Q: What does r2SCAN+rVV10 give for BaBiI (space group P4/nmm, #129)?
A: The main component V_zz of the bismuth EFG tensor is -121.02 10²¹ V/m², the EFG asymmetry parameter η at Bi is 0.00 and the max ν_NQR(²⁰⁹Bi) is 205.8 MHz.

Q: What does PBE give for Pb2Bi2O4S (space group C2/m) (element: Bi)?
A: The main component V_zz of the bismuth EFG tensor is -23.05 10²¹ V/m², the EFG asymmetry parameter η at Bi is 0.18, the ²⁰⁹Bi quadrupole coupling constant is 235.22 MHz and the max ν_NQR(²⁰⁹Bi) is 39.1 MHz.

Task: estimate the r2SCAN+rVV10 result for PbBi2O4 (space group I4/mmm, #139).
Answer: main component V_zz of the bismuth EFG tensor -28.08 10²¹ V/m², EFG asymmetry parameter η at Bi 0.00 and ²⁰⁹Bi quadrupole coupling constant 286.48 MHz